{"formula": "monoclinic HfO2", "case": "nickel-on-hafnium substitution (NiHf), charge state +2, total spin 1, approximate point group C1", "xc": "r²SCAN on HSE06 geometries", "remark": "a lower, rearranged state exists", "net spin magnetization summed over all Hf sites [electrons]": -0.06, "net spin magnetization summed over all Ni sites [electrons]": -0.01, "net spin magnetization summed over all O sites [electrons]": 2.07}